Simulation summary

SmThMg2 [Fm-3m] by r2SCAN → volume per atom 28.4 A^3/atom
baddeleyite-type NbON [P21/c], (100) surface by r2SCAN → surface energy per unit area 1.31 J/m2
niobium silicide Nb5Si3 [#140] by PBE → net magnetic moment μ 0.00 μ_B/atom
Bi(IO3)2Cl [#2] by vdW-DF3-opt2 → calculated electronic band gap 2.05 eV